orthorhombic RhSbTe (space group #29)
functional: r²SCAN
C44: 60.9 GPa
C55: 61.8 GPa
C66: 60.9 GPa